Computed values

Task: estimate the GGA-PBEsol result for N hopping between interstitial positions in Nb (path: the lowest for long-range travel) (remark: an unconfirmed saddle; this method missed its lab check).
Answer: lowest principal value of the elastic dipole difference, saddle point minus orientation-averaged ground state (positive = expansive) -1.3 eV, middle principal value of the elastic dipole difference between the transition state and the orientational average of the ground state, positive for expansion 4.3 eV and largest principal value of the saddle-point elastic dipole tensor relative to the orientationally averaged ground-state dipole tensor (positive for lattice expansion) 4.3 eV

Q: What does r²SCAN give for V_Si-mediated As_Si diffusion in Si (path: the lowest for long-range travel, charge 0) (remark: a rival form or path lies close; this method missed its lab check)?
A: The lowest principal value of the elastic dipole difference, saddle point minus orientation-averaged ground state (positive = expansive) is -19.6 eV, the middle principal value of the elastic dipole difference between the transition state and the orientational average of the ground state, positive for expansion is -2.1 eV and the largest principal value of the saddle-point elastic dipole tensor relative to the orientationally averaged ground-state dipole tensor (positive for lattice expansion) is 2.9 eV.

Q: What does GGA-PBEsol give for V_O-mediated C_O diffusion in ferroelectric orthorhombic HfO2 (path: the lowest for long-range travel along one line, charge 0) (remark: a rival form or path lies close; not checked against measurements)?
A: The lowest principal value of the elastic dipole difference, saddle point minus orientation-averaged ground state (positive = expansive) is -2.8 eV, the middle principal value of the elastic dipole difference between the transition state and the orientational average of the ground state, positive for expansion is 9.0 eV and the largest principal value of the saddle-point elastic dipole tensor relative to the orientationally averaged ground-state dipole tensor (positive for lattice expansion) is 13.8 eV.

Task: estimate the HSE result for S hopping between interstitial positions in AlN (path: the lowest for long-range travel, charge 0) (remark: not checked against measurements).
Answer: lowest principal value of the elastic dipole difference, saddle point minus orientation-averaged ground state (positive = expansive) -4.6 eV, middle principal value of the elastic dipole difference between the transition state and the orientational average of the ground state, positive for expansion -2.5 eV and largest principal value of the saddle-point elastic dipole tensor relative to the orientationally averaged ground-state dipole tensor (positive for lattice expansion) 10.2 eV

Task: estimate the r²SCAN result for W hopping between interstitial positions in 4H-CSi (path: the lowest for long-range travel within one plane, charge 0) (remark: a rival form or path lies close; not checked against measurements).
Answer: lowest principal value of the elastic dipole difference, saddle point minus orientation-averaged ground state (positive = expansive) -7.9 eV, middle principal value of the elastic dipole difference between the transition state and the orientational average of the ground state, positive for expansion 5.6 eV and largest principal value of the saddle-point elastic dipole tensor relative to the orientationally averaged ground-state dipole tensor (positive for lattice expansion) 28.3 eV

Q: What does GGA-PBEsol give for N hopping between interstitial positions in AsGa (path: the lowest for long-range travel, charge 0) (remark: the same calculation in r2SCAN missed its lab check)?
A: The lowest principal value of the elastic dipole difference, saddle point minus orientation-averaged ground state (positive = expansive) is -1.7 eV, the middle principal value of the elastic dipole difference between the transition state and the orientational average of the ground state, positive for expansion is -0.3 eV and the largest principal value of the saddle-point elastic dipole tensor relative to the orientationally averaged ground-state dipole tensor (positive for lattice expansion) is 6.3 eV.

Task: estimate the r²SCAN result for Br hopping between interstitial positions in alpha-Al2O3 (path: the lowest for long-range travel, charge +1) (remark: a rival form or path lies close; not checked against measurements).
Answer: lowest principal value of the elastic dipole difference, saddle point minus orientation-averaged ground state (positive = expansive) -20.5 eV, middle principal value of the elastic dipole difference between the transition state and the orientational average of the ground state, positive for expansion -3.0 eV and largest principal value of the saddle-point elastic dipole tensor relative to the orientationally averaged ground-state dipole tensor (positive for lattice expansion) 17.2 eV

Q: What does r²SCAN give for S hopping between interstitial positions in beta-Ga2O3 (path: the lowest for long-range travel along one line, charge 0) (remark: a rival form or path lies close; not checked against measurements)?
A: The lowest principal value of the elastic dipole difference, saddle point minus orientation-averaged ground state (positive = expansive) is -9.8 eV, the middle principal value of the elastic dipole difference between the transition state and the orientational average of the ground state, positive for expansion is -4.5 eV and the largest principal value of the saddle-point elastic dipole tensor relative to the orientationally averaged ground-state dipole tensor (positive for lattice expansion) is 4.1 eV.

Task: estimate the HSE result for H hopping between interstitial positions in zinc-blende BN (path: the lowest for long-range travel, charge +1) (remark: not checked against measurements).
Answer: lowest principal value of the elastic dipole difference, saddle point minus orientation-averaged ground state (positive = expansive) -6.9 eV, middle principal value of the elastic dipole difference between the transition state and the orientational average of the ground state, positive for expansion -3.7 eV and largest principal value of the saddle-point elastic dipole tensor relative to the orientationally averaged ground-state dipole tensor (positive for lattice expansion) -1.4 eV

Task: estimate the GGA-PBEsol result for V_O-mediated N_O diffusion in α-quartz GeO2 (path: the lowest for long-range travel, charge -1) (remark: a rival form or path lies close; depends on the cell's size; not checked against measurements).
Answer: lowest principal value of the elastic dipole difference, saddle point minus orientation-averaged ground state (positive = expansive) -3.7 eV, middle principal value of the elastic dipole difference between the transition state and the orientational average of the ground state, positive for expansion 3.8 eV and largest principal value of the saddle-point elastic dipole tensor relative to the orientationally averaged ground-state dipole tensor (positive for lattice expansion) 9.4 eV

Task: estimate the r²SCAN result for V_Ti-mediated Zn_Ti diffusion in C54-Si2Ti (path: the lowest for long-range travel along one line) (remark: not checked against measurements).
Answer: lowest principal value of the elastic dipole difference, saddle point minus orientation-averaged ground state (positive = expansive) 2.0 eV, middle principal value of the elastic dipole difference between the transition state and the orientational average of the ground state, positive for expansion 12.3 eV and largest principal value of the saddle-point elastic dipole tensor relative to the orientationally averaged ground-state dipole tensor (positive for lattice expansion) 17.0 eV